Task: estimate the r2SCAN+rVV10 result for lutetium-doped wurtzite Al0.75Sc0.25N (12.5% of cation sites) (stress-free, one quasi-random Al30Sc12Lu6N48 cell).
Answer: mean in-plane Born effective charge of N (plane normal to c) -2.76 e and mean Born effective charge of nitrogen parallel to the c axis -2.96 e